Computed values

(010) β-Ga2O3 hydroxylated to 5.8 bridging and 5.8 terminal OH/nm², surface Ga atom (bonded to 4 O, and to N of the adsorbate; 1.9 Å below the adsorbate-free surface's top heavy atom) beside the adsorbed product of the step O-Sn(NMe2)3* + H2O → O-Sn(NMe2)2(OH)* + HNMe2 (earlier: Sn(NMe2)4 binds at O-H and loses NMe2 as HNMe2), surface coverage 0.73 nm⁻² / r²SCAN on r²SCAN+rVV10 geometries (remark: the product may have lower forms) / ground-state q_Bader(Ga): 1.89 e / Bader charge of Ga with the core hole (hole charge included): 2.25 e